Simulation summary

With RPBE, we obtain for migration of the Ge_Zr–V_Zr pair in rocksalt ZrN (Fm-3m) (path: the lowest for long-range travel) (remark: a rival form or path lies close; not checked against measurements) a migration volume ΔV_m = ∂E_m/∂P of 7.6 Å³, a biaxial strain sensitivity of the activation energy for migration, (001) plane, tension positive, signed minimum over orientations of -209 meV/%, a dE_m/dε for in-plane biaxial strain, (001) plane (ε > 0 in tension, max. over orientations) of -160 meV/%, a minimum strain derivative of the migration barrier over orientations, uniaxial stress along [100] (tensile strain positive) of -86 meV/% and a max. dE_m/dε over orientations (uniaxial stress ∥ [100], tensile ε > 0) of -46 meV/%.
With PBEsol, we obtain for carbon diffusing interstitially in rhombohedral perovskite LaAlO3 (path: the lowest for long-range travel, charge -2) (remark: rough, as the host's stress is far from linear; a rival form or path lies close; not checked against measurements) a migration volume ΔV_m = ∂E_m/∂P of 4.1 Å³, a ∂E_m/∂ε_biax in the (001) plane, tensile strain positive of -99 meV/%, a minimum strain derivative of the migration barrier over orientations, uniaxial stress along [100] (tensile strain positive) of -179 meV/% and a max. dE_m/dε over orientations (uniaxial stress ∥ [100], tensile ε > 0) of 85 meV/%.